At the DFT-PBEsol level, the band of the N-C stretch of CH3 bonded to N (mixed with the N-C stretch of CH2 bonded to C and N; C-C stretch of CH3 bonded to C; the higher in wavenumber of 2 such; one mode per cell) at the reacting site after the step O-H* + Hf(NEtMe)4 → O-Hf(NEtMe)3* + HNEtMe on Si(100)-(2×1), with one OH and one H on each dimer, and every OH on the same side of the row (1.2 nm² cell) (remark: not checked against measurements; the product may have lower forms) shows an infrared intensity I⊥ (per cell, field perpendicular to the surface plane) of 11 km/mol.

At the DFT-PBEsol level, the band of the bend of OH bonded to Si (mixed with the motion of the slab's own bonds; Si-O stretch of OH bonded to Si; the lower in wavenumber of 2 such; 2 modes per cell) at the reacting site after the step O-H* + HfCl4 → O-HfCl3* + HCl on alpha-cristobalite SiO2 (101) surface carrying 4.9 × 10¹⁴ single silanols/cm² (1.6 nm² surface cell) (remark: not checked against measurements; the product may have lower forms; less sure, as it couples to atoms that were held; rough, from few k-points) shows a total in-plane IR intensity per cell (both components added) of 390 km/mol.